At the PBEsol level, the (001) surface of NbAu2 [Cmcm] (4.8 Å film) shows a density of states within about 0.2 eV of the Fermi level of 0.430 states/eV per atom.

According to PBEsol, Ag5Ga4 [I4/mmm] has a lowest optical phonon at the zone centre (negative if imaginary) of -54.08 cm⁻¹.

According to SevenNet-l3i5 (machine-learned potential), a (100)-oriented surface of RhPt8Pd2 [C2/m] (film thickness 6.8 Å) has a surface energy of 1.29 J/m².

According to PBEsol, Hf2TiGe2 [P4/mbm] has a lowest optical phonon at the zone centre (negative if imaginary) of 87.00 cm⁻¹.